Relaxed structures from a DFT study of these cases:
- tricarbonyl(trimethylenemethane)ruthenium adsorbed on α-cristobalite SiO2(101) with 4.9 single silanols per nm²
- the reaction O-H* + Ru(tmm)(CO)3 → O-Ru(CO)3(tmm·H)* (Ru(tmm)(CO)3 = tricarbonyl(trimethylenemethane)ruthenium) on α-cristobalite SiO2(101) with 4.9 single silanols per nm²
- the reaction Ru(tmm)(CO)3 → Ru(tmm)(CO)2* + CO (Ru(tmm)(CO)3 = tricarbonyl(trimethylenemethane)ruthenium) on α-cristobalite SiO2(101) with 4.9 single silanols per nm²

They can include metastable forms and reference structures, such as a clean host or a free molecule. Learned potentials proposed many of the starting structures, and made any amorphous part.

A slab (C7H22O67RuSi32), relaxed in r2SCAN+rVV10 with the first 40 atoms held:
129
Lattice="12.8567 0 0 -2.0524 12.6918 0 0 0 30" pbc="T T F"
H 7.08 2.814 6
H 3.353 5.987 6
H -0.375 9.16 6
H 8.755 12.333 6
H 1.73 0.184 6.474
H 10.859 3.357 6.474
H 7.132 6.53 6.474
H 3.405 9.703 6.474
O 5.86 1.102 7.332
O 2.133 4.275 7.332
O 11.262 7.448 7.332
O 7.535 10.621 7.332
Si 6.589 2.542 7.355
Si 2.862 5.715 7.355
Si -0.866 8.888 7.355
Si 8.264 12.061 7.355
Si 2.254 0.294 7.843
O 9.266 0.518 7.774
Si 11.383 3.467 7.843
O 5.539 3.691 7.774
Si 7.656 6.64 7.843
O 1.812 6.864 7.774
Si 3.929 9.813 7.843
O 10.942 10.037 7.774
O 0 2.816 7.898
O 9.129 5.989 7.898
O 5.402 9.162 7.898
O 1.675 12.335 7.898
Si 5.232 0.017 8.345
O 2.383 1.84 8.29
Si 1.505 3.19 8.345
O 11.512 5.013 8.29
Si 10.634 6.363 8.345
O 7.785 8.186 8.29
Si 6.907 9.536 8.345
O 4.058 11.358 8.29
O 7.806 2.577 8.414
O 4.078 5.75 8.414
O 0.351 8.923 8.414
O 9.48 12.096 8.414
Si 9.109 1.721 8.846
Si 10.776 11.237 8.845
O 10.407 2.679 8.863
Si 5.377 4.892 8.856
O 6.68 5.847 8.864
Si 1.648 8.066 8.854
O 2.954 9.017 8.865
O -0.774 12.189 8.866
O 5.281 0.624 9.841
O 1.532 3.837 9.823
O 10.64 7.008 9.824
O 6.934 10.159 9.832
O 8.952 1.128 10.338
O 10.541 10.649 10.328
O 5.183 4.328 10.359
O 1.426 7.514 10.357
O 0.111 2.141 11.219
Si 4.636 0.355 11.293
Si 0.882 3.565 11.27
O 9.206 5.357 11.27
Si 9.998 6.768 11.282
O 5.487 8.511 11.286
Si 6.287 9.919 11.285
O 1.806 11.627 11.26
O 3.613 1.562 11.621
O -0.143 4.751 11.643
O 8.989 7.975 11.646
O 5.277 11.137 11.615
Si 11.08 10.845 11.837
Si 9.447 1.367 11.859
Si 5.674 4.509 11.894
Si 1.933 7.675 11.887
O 3.409 7.05 12.04
O -0.32 10.168 11.987
O 10.909 0.737 12.136
O 7.149 3.891 12.099
O 9.558 2.933 12.215
O -1.609 12.407 12.207
O 5.775 6.067 12.311
O 2.047 9.226 12.342
O 5.775 0.351 12.444
Si 12.467 1.091 12.352
O 2.053 3.559 12.386
Si 8.688 4.287 12.377
O 11.183 6.773 12.378
Si 4.937 7.444 12.383
O 7.451 9.94 12.407
Si 1.193 10.6 12.35
O 8.383 0.611 12.811
Si 3.372 2.698 12.751
O 4.639 3.696 12.839
Si -0.377 5.895 12.769
O 0.914 6.866 12.847
Si 8.789 9.108 12.79
O 10.046 10.123 12.844
Si 5.098 12.257 12.773
O -0.138 1.737 13.825
O 1.293 11.383 13.774
O 8.839 4.9 13.869
O 5.161 8.039 13.878
H 0.787 1.771 14.112
H 4.89 8.946 14.063
O 3.015 1.974 14.169
H 9.733 5.07 14.191
O -0.76 5.228 14.201
O 4.988 11.517 14.217
H 3.412 1.106 14.311
O 8.659 8.484 14.278
H 7.929 7.877 14.433
H -0.331 4.414 14.478
H 0.711 11.094 14.482
H 8.283 11.681 14.578
H 5.721 11.669 14.824
H 9.703 0.643 15.067
C 7.995 12.356 15.375
O -1.035 11.221 15.532
C 10.949 11.695 16.11
H 8.467 9.887 16.279
C 7.54 11.82 16.625
O 12.271 2.7 16.692
C 12.017 1.593 16.829
C 8.18 10.609 17.034
Ru 9.476 12.444 17.048
H 9.02 1.079 17.385
C 9.396 0.1 17.656
H 7.97 10.222 18.024
H 7.112 12.451 18.657
C 10.19 12.221 18.81
O 10.584 12.073 19.873

A slab (C7H22O67RuSi32), relaxed in r2SCAN+rVV10 with the first 40 atoms held:
129
Lattice="12.8567 0 0 -2.0524 12.6918 0 0 0 30" pbc="T T F"
H 7.08 2.814 6
H 3.353 5.987 6
H -0.375 9.16 6
H 8.755 12.333 6
H 1.73 0.184 6.474
H 10.859 3.357 6.474
H 7.132 6.53 6.474
H 3.405 9.703 6.474
O 5.86 1.102 7.332
O 2.133 4.275 7.332
O 11.262 7.448 7.332
O 7.535 10.621 7.332
Si 6.589 2.542 7.355
Si 2.862 5.715 7.355
Si -0.866 8.888 7.355
Si 8.264 12.061 7.355
Si 2.254 0.294 7.843
O 9.266 0.518 7.774
Si 11.383 3.467 7.843
O 5.539 3.691 7.774
Si 7.656 6.64 7.843
O 1.812 6.864 7.774
Si 3.929 9.813 7.843
O 10.942 10.037 7.774
O 0 2.816 7.898
O 9.129 5.989 7.898
O 5.402 9.162 7.898
O 1.675 12.335 7.898
Si 5.232 0.017 8.345
O 2.383 1.84 8.29
Si 1.505 3.19 8.345
O 11.512 5.013 8.29
Si 10.634 6.363 8.345
O 7.785 8.186 8.29
Si 6.907 9.536 8.345
O 4.058 11.358 8.29
O 7.806 2.577 8.414
O 4.078 5.75 8.414
O 0.351 8.923 8.414
O 9.48 12.096 8.414
Si 9.1 1.718 8.851
O 10.408 2.669 8.865
Si 5.379 4.892 8.853
O 6.68 5.85 8.863
Si 1.651 8.066 8.854
O 2.954 9.019 8.864
Si 10.78 11.24 8.854
O -0.774 12.194 8.864
O 5.249 0.663 9.82
O 1.538 3.805 9.835
O 10.657 6.996 9.829
O 6.934 10.178 9.823
O 8.861 1.144 10.341
O 5.199 4.323 10.352
O 1.455 7.506 10.358
O 10.595 10.684 10.362
O 9.226 5.313 11.25
O 5.481 8.5 11.223
O 1.753 11.675 11.225
Si 4.581 0.409 11.261
O 0.042 2.173 11.26
Si 0.876 3.563 11.284
Si 10 6.735 11.274
Si 6.259 9.92 11.261
O 3.557 1.605 11.607
O -0.129 4.789 11.596
O 8.98 7.94 11.617
O 5.234 11.117 11.603
Si 9.363 1.322 11.868
Si 5.669 4.53 11.89
Si 1.935 7.705 11.894
Si 11.057 10.888 11.901
O 10.835 0.684 12.026
O 7.141 3.92 12.138
O 3.409 7.101 12.125
O -0.326 10.288 12.161
O 9.504 2.881 12.27
O 5.788 6.096 12.271
O 2.036 9.267 12.297
O -1.702 12.445 12.321
O 5.75 0.427 12.376
Si 12.35 1.122 12.364
O 2.024 3.56 12.42
Si 8.692 4.273 12.384
O 11.164 6.759 12.399
Si 4.956 7.473 12.369
O 7.42 9.931 12.389
Si 1.227 10.66 12.382
Si 8.741 9.075 12.748
Si 5.001 12.241 12.75
O 8.335 0.532 12.838
Si 3.367 2.719 12.778
O 4.608 3.756 12.824
Si -0.369 5.896 12.752
O 0.895 6.905 12.842
O 10.009 10.079 12.837
O 12.49 1.857 13.81
O 8.924 4.953 13.847
O 5.167 8.178 13.825
O 1.453 11.383 13.826
H 3.153 1.045 14.238
O 3.209 2.007 14.22
H 9.825 4.902 14.193
O -0.694 5.158 14.166
H 6.057 8.114 14.195
O 8.41 8.379 14.183
H 2.363 11.379 14.162
O 4.628 11.525 14.162
H -0.335 4.27 14.287
H 4.94 10.628 14.322
H 8.816 7.527 14.374
H 0.015 1.339 14.526
H 11.386 8.944 14.525
H 0.026 7.958 14.94
C -0.842 8.502 15.287
O -1.127 12.486 15.535
C -0.823 11.52 16.08
H 9.737 9.465 16.296
O 2.626 10.004 16.399
C 11.442 8.148 16.549
C 1.506 9.988 16.638
C 10.416 9.027 17.018
Ru -0.376 9.903 16.969
H 0.392 7.159 17.224
C -0.471 7.732 17.539
H 10.026 8.887 18.018
H -0.816 7.562 18.551
C -0.358 10.606 18.751
O -0.372 10.994 19.827

A slab (C7H22O67RuSi32), relaxed in r2SCAN+rVV10 with the first 40 atoms held:
129
Lattice="12.8567 0 0 -2.0524 12.6918 0 0 0 30" pbc="T T F"
H 7.08 2.814 6
H 3.353 5.987 6
H -0.375 9.16 6
H 8.755 12.333 6
H 1.73 0.184 6.474
H 10.859 3.357 6.474
H 7.132 6.53 6.474
H 3.405 9.703 6.474
O 5.86 1.102 7.332
O 2.133 4.275 7.332
O 11.262 7.448 7.332
O 7.535 10.621 7.332
Si 6.589 2.542 7.355
Si 2.862 5.715 7.355
Si -0.866 8.888 7.355
Si 8.264 12.061 7.355
Si 2.254 0.294 7.843
O 9.266 0.518 7.774
Si 11.383 3.467 7.843
O 5.539 3.691 7.774
Si 7.656 6.64 7.843
O 1.812 6.864 7.774
Si 3.929 9.813 7.843
O 10.942 10.037 7.774
O 0 2.816 7.898
O 9.129 5.989 7.898
O 5.402 9.162 7.898
O 1.675 12.335 7.898
Si 5.232 0.017 8.345
O 2.383 1.84 8.29
Si 1.505 3.19 8.345
O 11.512 5.013 8.29
Si 10.634 6.363 8.345
O 7.785 8.186 8.29
Si 6.907 9.536 8.345
O 4.058 11.358 8.29
O 7.806 2.577 8.414
O 4.078 5.75 8.414
O 0.351 8.923 8.414
O 9.48 12.096 8.414
Si 9.1 1.719 8.848
O 10.41 2.667 8.867
Si 5.38 4.894 8.856
O 6.682 5.849 8.862
Si 1.647 8.065 8.852
O 2.954 9.016 8.865
Si 10.779 11.24 8.852
O -0.773 12.192 8.865
O 5.258 0.644 9.831
O 1.545 3.798 9.839
O 10.668 6.999 9.825
O 6.954 10.166 9.829
O 8.851 1.146 10.338
O 1.417 7.502 10.348
O 5.209 4.345 10.365
O 10.571 10.682 10.354
O 9.289 5.256 11.221
O 5.518 8.455 11.201
O 1.792 11.637 11.247
Si 4.617 0.37 11.283
O 0.133 2.109 11.277
Si 0.917 3.529 11.298
Si 10.026 6.698 11.269
Si 6.297 9.873 11.269
O 3.597 1.565 11.648
O -0.113 4.728 11.632
O 8.971 7.865 11.63
O 5.264 11.06 11.622
Si 9.382 1.3 11.855
Si 5.695 4.53 11.901
Si 1.935 7.67 11.873
Si 11.061 10.837 11.887
O 10.855 0.654 11.97
O 3.414 7.048 12.011
O 7.175 3.927 12.123
O -0.313 10.237 12.072
O 9.521 2.847 12.296
O 5.795 6.087 12.334
Si 4.937 7.453 12.34
O 2.056 9.225 12.301
O 5.79 0.364 12.397
Si 12.365 1.079 12.354
O 2.075 3.537 12.422
Si 8.73 4.253 12.374
O 11.192 6.73 12.388
O 7.451 9.871 12.405
Si 1.224 10.608 12.37
O -1.71 12.384 12.361
O 8.376 0.493 12.835
Si 3.415 2.7 12.799
O 4.659 3.729 12.837
Si -0.349 5.865 12.762
O 0.922 6.862 12.84
Si 8.769 9.001 12.769
O 10.041 9.999 12.821
Si 5.049 12.187 12.763
O 12.473 1.856 13.784
O 8.964 4.961 13.826
O 5.017 8.225 13.772
O 1.351 11.31 13.836
H 9.872 4.933 14.16
O -0.704 5.152 14.183
O 8.493 8.304 14.21
H 2.232 11.346 14.226
O 4.78 11.475 14.201
H 2.996 1.107 14.295
O 3.295 2.021 14.26
H -0.3 4.291 14.342
H 8.758 7.382 14.306
H 4.937 10.523 14.254
H 8.001 11.85 14.336
H 5.767 8.066 14.353
H 12.088 1.413 14.548
H 9.8 11.731 14.702
C 8.805 11.981 15.05
H 8.545 0.254 15.957
C 10.709 0.259 16.096
O 6.123 9.292 16.236
C 9.387 0.379 16.625
C 6.983 9.973 16.569
H 12.781 0.061 16.726
O 10.583 9.004 16.932
C 9.763 9.795 17.016
C 11.77 0.266 17.059
Ru 8.396 11.14 17.073
H 9.228 1.003 17.496
H 11.674 0.888 17.939
C 8.075 11.088 18.961
O 7.883 11.098 20.088

A slab (C7H22O67RuSi32), relaxed in r2SCAN+rVV10 with the first 40 atoms held:
129
Lattice="12.8567 0 0 -2.0524 12.6918 0 0 0 30" pbc="T T F"
H 7.08 2.814 6
H 3.353 5.987 6
H -0.375 9.16 6
H 8.755 12.333 6
H 1.73 0.184 6.474
H 10.859 3.357 6.474
H 7.132 6.53 6.474
H 3.405 9.703 6.474
O 5.86 1.102 7.332
O 2.133 4.275 7.332
O 11.262 7.448 7.332
O 7.535 10.621 7.332
Si 6.589 2.542 7.355
Si 2.862 5.715 7.355
Si -0.866 8.888 7.355
Si 8.264 12.061 7.355
Si 2.254 0.294 7.843
O 9.266 0.518 7.774
Si 11.383 3.467 7.843
O 5.539 3.691 7.774
Si 7.656 6.64 7.843
O 1.812 6.864 7.774
Si 3.929 9.813 7.843
O 10.942 10.037 7.774
O 0 2.816 7.898
O 9.129 5.989 7.898
O 5.402 9.162 7.898
O 1.675 12.335 7.898
Si 5.232 0.017 8.345
O 2.383 1.84 8.29
Si 1.505 3.19 8.345
O 11.512 5.013 8.29
Si 10.634 6.363 8.345
O 7.785 8.186 8.29
Si 6.907 9.536 8.345
O 4.058 11.358 8.29
O 7.806 2.577 8.414
O 4.078 5.75 8.414
O 0.351 8.923 8.414
O 9.48 12.096 8.414
Si 9.105 1.72 8.853
O 10.408 2.674 8.865
Si 5.377 4.892 8.856
O 6.68 5.847 8.864
Si 1.647 8.064 8.852
O 2.953 9.016 8.866
Si 10.781 11.239 8.852
O -0.773 12.194 8.864
O 5.257 0.656 9.824
O 1.54 3.842 9.817
O 10.655 7.002 9.824
O 6.923 10.159 9.837
O 1.411 7.492 10.342
O 8.914 1.152 10.356
O 5.19 4.32 10.357
O 10.594 10.675 10.354
O 0.11 2.136 11.194
O 9.205 5.327 11.234
O 1.802 11.647 11.248
Si 4.606 0.39 11.27
Si 0.869 3.568 11.252
Si 9.991 6.744 11.266
O 5.5 8.487 11.276
Si 6.278 9.906 11.293
O 3.566 1.578 11.614
O -0.17 4.753 11.597
O 8.974 7.947 11.614
O 5.262 11.112 11.649
Si 9.405 1.358 11.886
Si 5.662 4.512 11.897
Si 1.92 7.661 11.869
Si 11.082 10.868 11.886
O 3.394 7.032 12.019
O 10.885 0.761 12.111
O 7.139 3.91 12.136
O -0.298 10.266 12.116
O 9.513 2.918 12.282
O 5.769 6.07 12.302
O 2.054 9.218 12.282
O -1.666 12.429 12.294
O 5.778 0.436 12.384
Si 12.432 1.131 12.356
O 2.028 3.588 12.38
Si 8.681 4.298 12.38
O 11.155 6.754 12.389
Si 4.913 7.438 12.372
O 7.446 9.932 12.417
Si 1.252 10.614 12.379
Si 3.34 2.716 12.746
Si -0.39 5.876 12.747
O 8.376 0.551 12.843
O 4.618 3.7 12.833
O 0.889 6.862 12.829
Si 8.77 9.066 12.769
O 10.041 10.068 12.828
Si 5.036 12.261 12.768
O -0.191 1.873 13.792
O 8.902 4.998 13.836
O 4.962 8.11 13.844
O 1.463 11.304 13.842
H 0.712 1.828 14.139
O 2.971 2.006 14.166
H 9.804 4.952 14.185
O -0.744 5.145 14.157
O 8.489 8.359 14.203
H 2.356 11.244 14.206
O 4.672 11.615 14.214
H 3.353 1.139 14.34
H -0.414 4.248 14.283
H 8.772 7.444 14.311
H 5.786 8.122 14.339
H 8.221 11.972 14.363
H 5.101 10.804 14.507
H 9.979 11.777 14.855
C 8.976 12.071 15.134
H 8.717 0.502 15.833
O 6.065 9.625 16.036
C 10.859 0.378 16.142
C 6.938 10.224 16.489
C 9.51 0.582 16.566
H -0.003 0.078 16.939
Ru 8.359 11.293 17.128
C 11.833 0.343 17.187
O 10.45 9.06 17.192
C 9.663 9.889 17.198
H 9.32 1.231 17.411
H 11.701 0.987 18.048
C 7.876 11.307 18.986
O 7.59 11.348 20.092

A slab (C7H22O67RuSi32), relaxed in r2SCAN+rVV10 with the first 40 atoms held:
129
Lattice="12.8567 0 0 -2.0524 12.6918 0 0 0 30" pbc="T T F"
H 7.08 2.814 6
H 3.353 5.987 6
H -0.375 9.16 6
H 8.755 12.333 6
H 1.73 0.184 6.474
H 10.859 3.357 6.474
H 7.132 6.53 6.474
H 3.405 9.703 6.474
O 5.86 1.102 7.332
O 2.133 4.275 7.332
O 11.262 7.448 7.332
O 7.535 10.621 7.332
Si 6.589 2.542 7.355
Si 2.862 5.715 7.355
Si -0.866 8.888 7.355
Si 8.264 12.061 7.355
Si 2.254 0.294 7.843
O 9.266 0.518 7.774
Si 11.383 3.467 7.843
O 5.539 3.691 7.774
Si 7.656 6.64 7.843
O 1.812 6.864 7.774
Si 3.929 9.813 7.843
O 10.942 10.037 7.774
O 0 2.816 7.898
O 9.129 5.989 7.898
O 5.402 9.162 7.898
O 1.675 12.335 7.898
Si 5.232 0.017 8.345
O 2.383 1.84 8.29
Si 1.505 3.19 8.345
O 11.512 5.013 8.29
Si 10.634 6.363 8.345
O 7.785 8.186 8.29
Si 6.907 9.536 8.345
O 4.058 11.358 8.29
O 7.806 2.577 8.414
O 4.078 5.75 8.414
O 0.351 8.923 8.414
O 9.48 12.096 8.414
Si 9.105 1.72 8.854
O 10.409 2.673 8.864
Si 5.378 4.894 8.854
O 6.681 5.848 8.865
Si 1.646 8.064 8.851
O 2.953 9.015 8.865
Si 10.781 11.238 8.853
O -0.774 12.196 8.863
O 5.256 0.649 9.829
O 1.531 3.832 9.824
O 10.65 7.009 9.82
O 6.94 10.152 9.835
O 1.407 7.489 10.34
O 8.911 1.16 10.359
O 5.193 4.338 10.362
O 10.601 10.668 10.352
O 0.081 2.154 11.225
O 9.211 5.327 11.226
Si 4.599 0.389 11.275
Si 0.858 3.574 11.261
Si 9.985 6.754 11.262
O 5.447 8.519 11.26
Si 6.28 9.91 11.284
O 1.772 11.659 11.251
O 3.58 1.595 11.619
O -0.167 4.77 11.606
O 8.959 7.948 11.61
O 5.273 11.134 11.597
Si 9.391 1.358 11.893
Si 5.657 4.542 11.9
Si 1.912 7.667 11.867
Si 11.072 10.873 11.889
O 3.383 7.029 12.024
O 10.866 0.753 12.124
O -0.311 10.264 12.136
O 7.13 3.941 12.157
O 9.492 2.919 12.298
O 5.756 6.099 12.32
O 2.053 9.226 12.267
O -1.665 12.44 12.271
O 5.763 0.413 12.4
Si 12.413 1.125 12.37
O 2.02 3.586 12.389
Si 8.683 4.312 12.381
O 11.155 6.774 12.376
Si 4.898 7.468 12.364
O 7.428 9.908 12.418
Si 1.239 10.617 12.384
Si 3.341 2.73 12.748
Si -0.399 5.896 12.75
O 8.352 0.557 12.842
O 4.61 3.733 12.838
O 0.884 6.878 12.837
Si 8.769 9.065 12.778
O 10.012 10.099 12.824
Si 5.034 12.241 12.753
O -0.234 1.827 13.827
O 8.907 5.035 13.827
O 5.038 8.201 13.81
O 1.47 11.294 13.848
H 0.657 1.765 14.196
O 3.008 2.036 14.184
H 9.815 5.027 14.164
O -0.773 5.184 14.164
H 8.57 7.394 14.245
O 8.602 8.356 14.221
H 2.372 11.244 14.193
O 4.709 11.504 14.168
H -0.454 4.29 14.329
H 5.072 10.618 14.292
H 3.42 1.188 14.381
H 5.999 2.606 14.518
H 5.416 7.681 14.526
H 7.508 1.635 14.926
C 6.632 2.164 15.277
O 6.311 6.14 15.557
C 6.617 5.172 16.098
H 4.341 3.088 16.289
O 10.079 3.685 16.417
C 6.061 1.79 16.534
C 8.959 3.655 16.652
C 5.021 2.65 17.008
Ru 7.077 3.551 16.975
H 7.877 0.814 17.203
C 7.006 1.373 17.522
H 4.631 2.493 18.006
H 6.66 1.187 18.531
C 7.081 4.238 18.766
O 7.063 4.622 19.843

A slab (C7H22O67RuSi32), relaxed in r2SCAN+rVV10 with the first 40 atoms held:
129
Lattice="12.8567 0 0 -2.0524 12.6918 0 0 0 30" pbc="T T F"
H 7.08 2.814 6
H 3.353 5.987 6
H -0.375 9.16 6
H 8.755 12.333 6
H 1.73 0.184 6.474
H 10.859 3.357 6.474
H 7.132 6.53 6.474
H 3.405 9.703 6.474
O 5.86 1.102 7.332
O 2.133 4.275 7.332
O 11.262 7.448 7.332
O 7.535 10.621 7.332
Si 6.589 2.542 7.355
Si 2.862 5.715 7.355
Si -0.866 8.888 7.355
Si 8.264 12.061 7.355
Si 2.254 0.294 7.843
O 9.266 0.518 7.774
Si 11.383 3.467 7.843
O 5.539 3.691 7.774
Si 7.656 6.64 7.843
O 1.812 6.864 7.774
Si 3.929 9.813 7.843
O 10.942 10.037 7.774
O 0 2.816 7.898
O 9.129 5.989 7.898
O 5.402 9.162 7.898
O 1.675 12.335 7.898
Si 5.232 0.017 8.345
O 2.383 1.84 8.29
Si 1.505 3.19 8.345
O 11.512 5.013 8.29
Si 10.634 6.363 8.345
O 7.785 8.186 8.29
Si 6.907 9.536 8.345
O 4.058 11.358 8.29
O 7.806 2.577 8.414
O 4.078 5.75 8.414
O 0.351 8.923 8.414
O 9.48 12.096 8.414
Si 9.104 1.717 8.852
O 10.406 2.674 8.864
Si 5.379 4.892 8.854
O 6.68 5.849 8.864
Si 1.652 8.068 8.853
O 2.954 9.022 8.863
Si 10.78 11.238 8.85
O -0.775 12.195 8.863
O 5.276 0.672 9.813
O 1.507 3.82 9.833
O 10.636 6.991 9.833
O 6.912 10.18 9.822
O 8.906 1.126 10.343
O 10.594 10.651 10.343
O 5.195 4.324 10.356
O 1.469 7.513 10.359
Si 4.575 0.426 11.235
O 1.742 11.699 11.192
O -0.003 2.214 11.267
Si 0.828 3.603 11.279
O 9.161 5.368 11.285
Si 9.966 6.774 11.282
O 5.496 8.519 11.282
Si 6.257 9.949 11.274
O 3.542 1.628 11.535
O -0.138 4.85 11.62
O 8.971 8 11.619
O 5.225 11.149 11.606
Si 9.373 1.344 11.879
Si 5.647 4.521 11.9
Si 1.947 7.741 11.891
Si 11.071 10.893 11.872
O 10.835 0.719 12.139
O 3.41 7.12 12.145
O -0.312 10.288 12.128
O 9.499 2.916 12.224
O 7.115 3.907 12.168
O -1.666 12.467 12.204
O 5.762 6.082 12.296
O 2.072 9.308 12.266
O 5.715 0.449 12.383
Si 12.375 1.127 12.38
O 1.986 3.572 12.41
Si 8.665 4.286 12.393
O 11.127 6.784 12.41
Si 4.958 7.477 12.41
O 7.433 10.009 12.381
Si 1.231 10.68 12.352
Si 3.318 2.712 12.72
Si 4.985 12.279 12.745
O 8.306 0.586 12.832
O 4.576 3.724 12.815
Si -0.377 5.974 12.765
O 0.881 6.984 12.84
Si 8.745 9.139 12.755
O 10.025 10.124 12.834
O 1.454 11.42 13.794
O -0.278 1.738 13.869
O 8.898 4.899 13.885
O 5.167 8.145 13.879
H 3.238 0.956 14.099
O 3.055 1.907 14.115
H 2.353 11.367 14.15
H 0.628 1.763 14.202
H 9.808 4.88 14.209
O -0.701 5.301 14.208
O 8.378 8.475 14.187
O 4.614 11.573 14.165
H 6.051 8.064 14.264
H 5.037 10.734 14.378
H 8.779 7.646 14.461
H -0.027 4.749 14.615
H 5.657 2.256 14.7
H 7.297 3.014 15.055
O 2.802 4.782 15.231
C 6.337 2.678 15.428
C 3.773 4.556 15.798
O 6.997 6.587 15.928
C 6.363 5.687 16.25
H 4.184 1.592 16.558
C 6.229 2.275 16.793
Ru 5.355 4.168 16.801
C 4.898 2.019 17.249
H 8.028 3.338 17.374
C 7.05 3.011 17.704
H 4.737 1.813 18.3
C 4.712 4.901 18.445
H 6.937 2.836 18.767
O 4.347 5.307 19.45

A slab (H16O64Si32), relaxed in r2SCAN+rVV10 with the first 40 atoms held:
112
Lattice="12.8567 0 0 -2.0524 12.6918 0 0 0 30" pbc="T T F"
H 7.08 2.814 6
H 3.353 5.987 6
H -0.375 9.16 6
H 8.755 12.333 6
H 1.73 0.184 6.474
H 10.859 3.357 6.474
H 7.132 6.53 6.474
H 3.405 9.703 6.474
O 5.86 1.102 7.332
O 2.133 4.275 7.332
O 11.262 7.448 7.332
O 7.535 10.621 7.332
Si 6.589 2.542 7.355
Si 2.862 5.715 7.355
Si -0.866 8.888 7.355
Si 8.264 12.061 7.355
Si 2.254 0.294 7.843
O 9.266 0.518 7.774
Si 11.383 3.467 7.843
O 5.539 3.691 7.774
Si 7.656 6.64 7.843
O 1.812 6.864 7.774
Si 3.929 9.813 7.843
O 10.942 10.037 7.774
O 0 2.816 7.898
O 9.129 5.989 7.898
O 5.402 9.162 7.898
O 1.675 12.335 7.898
Si 5.232 0.017 8.345
O 2.383 1.84 8.29
Si 1.505 3.19 8.345
O 11.512 5.013 8.29
Si 10.634 6.363 8.345
O 7.785 8.186 8.29
Si 6.907 9.536 8.345
O 4.058 11.358 8.29
O 7.806 2.577 8.414
O 4.078 5.75 8.414
O 0.351 8.923 8.414
O 9.48 12.096 8.414
Si 9.105 1.719 8.854
O 10.407 2.675 8.864
Si 5.378 4.892 8.854
O 6.68 5.848 8.864
Si 1.651 8.065 8.854
O 2.953 9.021 8.863
Si 10.78 11.238 8.854
O -0.775 12.194 8.864
O 5.248 0.66 9.823
O 1.521 3.833 9.823
O 10.651 7.006 9.823
O 6.921 10.178 9.824
O 8.916 1.148 10.354
O 5.188 4.319 10.353
O 1.462 7.494 10.354
O 10.59 10.668 10.354
O 0.043 2.19 11.243
O 9.17 5.364 11.242
O 5.443 8.539 11.247
O 1.719 11.709 11.244
Si 4.564 0.43 11.261
Si 0.837 3.603 11.261
Si 9.966 6.776 11.26
Si 6.239 9.95 11.263
O 3.554 1.647 11.584
O -0.172 4.82 11.584
O 8.957 7.995 11.582
O 5.231 11.169 11.588
Si 9.374 1.372 11.893
Si 5.646 4.542 11.892
Si 1.919 7.715 11.893
Si 11.049 10.889 11.893
O 10.844 0.766 12.16
O 7.116 3.938 12.158
O 3.388 7.111 12.161
O -0.338 10.285 12.158
O 9.49 2.941 12.255
O 5.762 6.111 12.252
O 2.034 9.284 12.256
O -1.693 12.457 12.257
O 5.721 0.453 12.392
Si 12.392 1.147 12.384
O 1.994 3.622 12.393
Si 8.664 4.32 12.382
O 11.122 6.794 12.393
Si 4.937 7.491 12.385
O 7.397 9.969 12.393
Si 1.21 10.665 12.384
Si 3.319 2.761 12.74
Si -0.409 5.933 12.74
Si 8.721 9.106 12.74
Si 4.993 12.284 12.742
O 8.313 0.592 12.835
O 4.586 3.761 12.833
O 0.857 6.935 12.834
O 9.989 10.107 12.835
O -0.225 1.829 13.845
O 8.903 5.003 13.843
O 5.178 8.167 13.848
O 1.45 11.347 13.845
H 0.682 1.783 14.18
O 2.968 2.029 14.152
H 9.808 4.956 14.179
O -0.76 5.202 14.152
H 6.086 8.125 14.18
O 8.371 8.372 14.15
H 2.357 11.303 14.179
O 4.637 11.558 14.155
H 3.363 1.167 14.322
H -0.366 4.339 14.322
H 8.764 7.509 14.319
H 5.046 10.706 14.342
